free pair of neutral rhodium and palladium atoms, lowest electronic state found, positive when Pd carries the partial positive charge by scalar-relativistic r2SCAN => μ(R = 0.35 Å) -1.30 D, μ(R = 0.4 Å) -0.40 D, μ(R = 0.45 Å) -0.66 D, μ(R = 0.5 Å) -0.76 D, μ(R = 0.6 Å) -0.72 D, μ(R = 0.7 Å) -0.30 D
gaseous Ru3(CO)10(NO)2, from the crystal with space group P21/c, 4 formula units per primitive cell by rev-vdW-DF2 => dipole moment μ 0.02 D, average Ru–C bond length 1.931 Å, average Ru–N bond length 2.057 Å, mean Ru-Ru bond length 2.915 Å, mean bridged Ru-Ru distance 3.176 Å
gaseous PbMe2, name: dimethyllead by ωB97M-V without VV10//ωB97X-D3(BJ) => μ 0.63 D
gaseous Rh(SiH3)2Cl(CO) by ωB97X-D3(BJ) => dipole moment μ 2.61 D
gaseous HfF(OH)3, name: fluorotrihydroxohafnium by ωB97M-V without VV10//ωB97X-D3(BJ) => μ 2.95 D
an isolated pair of neutral O and Nb atoms, lowest electronic state found, positive if the Nb end is positive by scalar-relativistic r2SCAN => μ(R = 0.45 Å) 1.27 D, μ(R = 0.5 Å) 1.01 D, μ(R = 0.6 Å) 1.06 D, μ(R = 0.7 Å) -0.03 D, μ(R = 0.8 Å) -4.06 D, μ(R = 0.9 Å) -3.60 D
gaseous Hf(NCO)(NMe2)3 by PBE0-D3(BJ) => electric dipole moment 4.02 D, HOMO energy, E$_{HOMO}$ -6.43 eV, theoretical HOMO–LUMO gap 6.02 eV, zero-point vibrational energy 675.3 kJ mol⁻¹, standard-state entropy at 298 K 597 J/(mol K), calculated harmonic wavenumber of the strongest IR absorption band 2342 cm-1
gaseous In(CH2SiMe3)3 (CH2SiMe3 has SMILES C[Si](C)(C)[CH2-]), from the crystal with space group P-1, 2 formula units per primitive cell by rev-vdW-DF2 => dipole moment μ 0.61 D, lowest vibrational frequency in the harmonic approximation 30 cm-1, average In–C bond length 2.189 Å
gaseous ZrH3Cl, name: chlorotrihydridozirconium by ωB97M-V without VV10//ωB97X-D3(BJ) => μ 0.60 D
gaseous MgCp(CF3) by PBE0-D3(BJ) => electric dipole moment 3.93 D, HOMO energy, E$_{HOMO}$ -7.44 eV, theoretical HOMO–LUMO gap 6.73 eV, zero-point vibrational energy 253.9 kJ mol⁻¹, standard-state entropy at 298 K 416 J/(mol K), calculated harmonic wavenumber of the strongest IR absorption band 1021 cm-1
gaseous Rh(cod)Cp, cod: 1,5-cyclooctadiene by ωB97X-D3(BJ) => dipole moment μ 0.19 D
gaseous Ti(NMe2)2(OH), name: bis(dimethylamido)(hydroxo)titanium by ωB97M-V without VV10//ωB97X-D3(BJ) => μ 0.76 D
free pair of neutral titanium and zinc atoms, lowest electronic state found, positive when Zn carries the partial positive charge by scalar-relativistic r2SCAN => μ(R = 1.8 Å) -1.01 D, μ(R = 2 Å) -0.65 D, μ(R = 2.2 Å) -0.63 D, μ(R = 2.4 Å) -0.71 D
gaseous GeH3(vinyl), name: vinylgermane by ωB97M-V without VV10//ωB97X-D3(BJ) => μ 0.57 D
free pair of neutral potassium and gallium atoms, lowest electronic state found, positive when Ga carries the partial positive charge by scalar-relativistic r2SCAN => μ(R = 0.5 Å) -2.86 D, μ(R = 0.6 Å) -3.39 D, μ(R = 0.7 Å) -4.14 D, μ(R = 0.8 Å) -4.67 D, μ(R = 0.9 Å) -5.21 D, μ(R = 1 Å) -5.71 D
free pair of neutral chlorine and ruthenium atoms, lowest electronic state found, positive when Ru carries the partial positive charge by scalar-relativistic r2SCAN => μ(R = 2 Å) 3.10 D
gaseous Pt(CH3)2(NH2)2 by ωB97X-D3(BJ) => dipole moment μ 1.16 D
free pair of neutral vanadium and selenium atoms, lowest electronic state found, positive when Se carries the partial positive charge by scalar-relativistic r2SCAN => μ(R = 0.25 Å) 1.41 D, μ(R = 0.3 Å) 1.57 D, μ(R = 0.35 Å) 1.49 D, μ(R = 0.4 Å) -0.90 D, μ(R = 0.45 Å) -0.91 D, μ(R = 0.5 Å) -0.65 D
free pair of neutral helium and calcium atoms, lowest electronic state found, positive when Ca carries the partial positive charge by scalar-relativistic r2SCAN => μ(R = 2 Å) -2.48 D, μ(R = 2.2 Å) -2.41 D, μ(R = 2.4 Å) -2.18 D, μ(R = 2.6 Å) -1.87 D, μ(R = 2.8 Å) -1.53 D, μ(R = 3 Å) -1.21 D
gaseous SiI3, name: triiodosilyl radical by ωB97M-V without VV10//ωB97X-D3(BJ) => μ 0.23 D
gaseous Ge(Me-amd)2, Me-amd: N,N'-dimethylacetamidinato by PBE0-D3(BJ) => electric dipole moment 2.32 D, HOMO energy, E$_{HOMO}$ -5.43 eV, theoretical HOMO–LUMO gap 5.15 eV, zero-point vibrational energy 686.4 kJ mol⁻¹, standard-state entropy at 298 K 583 J/(mol K), calculated harmonic wavenumber of the strongest IR absorption band 1625 cm-1
gaseous BCl2(NHMe), name: dichloro(methylamino)borane by ωB97M-V without VV10//ωB97X-D3(BJ) => μ 3.01 D
gaseous LiBr by PBE0-D3(BJ) => electric dipole moment 7.12 D, HOMO energy, E$_{HOMO}$ -6.77 eV, theoretical HOMO–LUMO gap 5.36 eV, zero-point vibrational energy 3.4 kJ mol⁻¹, standard-state entropy at 298 K 224 J/(mol K), calculated harmonic wavenumber of the strongest IR absorption band 566 cm-1
gaseous Ru(CH2CHCH2)2 by ωB97X-D3(BJ) => dipole moment μ 0.32 D
gaseous GaBr3(thf), name: tribromo(tetrahydrofuran)gallium by ωB97M-V without VV10//ωB97X-D3(BJ) => μ 6.63 D
free pair of neutral helium and manganese atoms, lowest electronic state found, positive when Mn carries the partial positive charge by scalar-relativistic r2SCAN => μ(R = 1.2 Å) -2.50 D, μ(R = 1.3 Å) -2.57 D, μ(R = 1.4 Å) -2.59 D, μ(R = 1.5 Å) -2.57 D, μ(R = 1.6 Å) -2.50 D, μ(R = 1.8 Å) -2.24 D
gaseous YBr by PBE0-D3(BJ) => electric dipole moment 2.97 D, HOMO energy, E$_{HOMO}$ -4.81 eV, theoretical HOMO–LUMO gap 2.83 eV, zero-point vibrational energy 1.6 kJ mol⁻¹, standard-state entropy at 298 K 255 J/(mol K), calculated harmonic wavenumber of the strongest IR absorption band 264 cm-1
gaseous C3H9Cl3N2Si (SMILES CN(C)N(C)[Si](Cl)(Cl)Cl), from the crystal with space group P21/c, 4 formula units per primitive cell by rev-vdW-DF2 => dipole moment μ 3.70 D, lowest vibrational frequency in the harmonic approximation 42 cm-1, average Si–Cl bond length 2.054 Å, average Si–N bond length 1.692 Å
gaseous Si(CH3)3(OSiF(OSiH3)2) by ωB97X-D3(BJ) => dipole moment μ 2.64 D
gaseous Ru(CH3)Cp(CO) by ωB97X-D3(BJ) => dipole moment μ 2.62 D
free pair of neutral fluorine and tellurium atoms, lowest electronic state found, positive when Te carries the partial positive charge by scalar-relativistic r2SCAN => μ(R = 1.8 Å) 1.27 D
gaseous RuCpCl(CO)2 by ωB97X-D3(BJ) => dipole moment μ 5.83 D